crystal & system & functional & remark & activation barrier [eV] & reverse barrier (from the adsorbed products) [eV] \\
\hline
a-SiO₂ with 4.1 OH/nm² & reaction O-H* + O-Ni(acac)* → (O)2Ni* + Hacac (later ligand exchange; following O-H* + Ni(acac)2 → O-Ni(acac)* + Hacac; the grafted Ni is bonded to one O, one OH and one Si of the surface), 1.45 nm² surface cell & HSE06-D3(BJ)//r2SCAN+rVV10 & r2SCAN+rVV10 missed its lab check on barriers; a second program differs on some of this step's energies; a spin crossing wasn't calculated; a structure isn't fully relaxed; one patch of a glass that a learned potential made & 0.92 & 0.05 \\